Computed values

[PBEsol] orthorhombic Ti4FeCo5Ga2 (#38) (remark: doubtful: it includes the strain energy of another functional's geometry): excess enthalpy over a mechanical mixture of P63/mmc Ti2Fe3Ga and P63/mmc Ti2Co3Ga = 9.145 meV per atom